crystal & symmetry & case & theory & substitution energy [eV] \\
\hline
Sc$_5$In$_2$N$_7$ & Immm, #71 & Sn$_{\mathrm{In}}$ center, 1 in 4 & DFT (PBEsol) & 0.49 \\
ZrTi$_3$N$_4$ & Cmmm, #65 & Bi$_{\mathrm{Zr}}$ center, 1 in 4 & PET-OMat-S (machine-learned potential) & 8.06 \\
W2MoGe2Si4 & Cm & Sb substituting for Ge (next to 1 Mo, 5 Si and 4 W), 1 in 6 & PET-OMat-S (machine-learned potential) & 1.48 \\
BiTaN$_2$S & P$\bar{6}$m2, #187 & Cd$_{\mathrm{Bi}}$ center, 1 in 6 & DFT (PBEsol) & -0.08 \\